First-principles data

In experiments on Bi2O3 (β (tetragonal)), the Young's modulus is 90 GPa (490 nm film on fused quartz, (021) oriented, nanoindentation). Within r²SCAN+rVV10, the bismuth oxide Bi2O3 (C2/c, No. 15) is found to have a shear modulus of 24 GPa and a Young's modulus of 58 GPa.
Within r2SCAN, CsFe4Te4 (Cmmm) is found to have a largest atomic moment of 3.16 μB, a magnetisation of 0.00 T, a size of the spin polarisation at Fermi level of 0.00 % and a lead of parallel spins over the best other order of -137 meV per magnetic atom.
Within Boltzmann equation in PET-MAD, on a structure that the potential relaxed and DFT didn't, CsKTiMoN4 (Pca21, No. 29) (temperature: 300) is found to have a mean lattice thermal conductivity at 300 K by the Boltzmann equation in a learned potential of 1.35 W/(m K), a lattice thermal conductivity in its best direction at 300 K by the Boltzmann equation in a learned potential of 1.38 W/(m K), a lattice thermal conductivity in its worst direction at 300 K by the Boltzmann equation in a learned potential of 1.31 W/(m K), a ratio of the best direction's lattice thermal conductivity to the worst's at 300 K by the Boltzmann equation in a learned potential of 1.06, a mean lattice thermal conductivity with one isotope of each element at 300 K by the Boltzmann equation in a learned potential of 1.35 W/(m K) and a mean width of the phonons, as a share of their frequency, at 300 K by the Boltzmann equation in a learned potential of 5.32 %.
Mo4O7F (P1, No. 1) was studied in r2SCAN, where its bulk modulus equals 240 GPa.
Within r²SCAN+rVV10, Sc3SbTe2 (Cmcm, No. 63) is found to have a volume of 25.5 Å³ per atom.
K2InGaSn4 (Cc) was studied in HSE06, where its calculated band gap equals 0.87 eV.
RbKBa2Ti2Nb2O12 (Pm) was studied in r2SCAN, where its shear modulus equals 39 GPa and its Young's modulus equals 106 GPa.
Within HSE06, Zn4Sn2SeS3Cl8 (P2/c) is found to have a calculated band gap of 2.29 eV.
Within r2SCAN, the cesium rubidium zirconium telluride CsRbZrTe3 (P21/c, No. 14) is found to have a density of 4.31 g/cm³, an energy above competing phases of 5 meV/atom and a cohesive energy of 3.58 eV/atom.
Cs4Hg3ZnGa4Te12 (C2/c, No. 15) (temperature: 300) was studied in r²SCAN+rVV10, where its lattice thermal conductivity along c at 300 K by the Boltzmann equation in r2SCAN equals 0.22 W/(m K).
Within r²SCAN+U, the gallium vanadium oxide GaVO4 (C2/m, No. 12) is found to have a shear modulus of 58 GPa and a Young's modulus of 155 GPa.
Within r2SCAN, the strontium hafnium oxide Sr2HfO4 (P42/ncm, No. 138) is found to have a bulk modulus of 129 GPa.
A (3 1 0)-oriented surface of manganese titanium oxide MnTiO4 (Cmmm, No. 65) was studied in r²SCAN+U (remark: may be polar), where its surface energy equals 1.34 J/m².
Within r2SCAN, the barium niobium oxide BaNb2O6 (P4/mmm, No. 123) is found to have a formation energy of -3.05 eV per atom.
the barium palladium arsenide Ba4PdAs2 (I-42d, No. 122) (temperature: 600, bands: hse06, carriers: electrons, doping: 19) was studied in r²SCAN's bands fitted to HSE06's (with spin-orbit coupling), where its band gap of the bands used, in HSE06 with spin-orbit coupling equals 0.93 eV.
Within r²SCAN+rVV10, Zn2InOF5 (P21, No. 4) is found to have a formation energy of -2.45 eV per atom.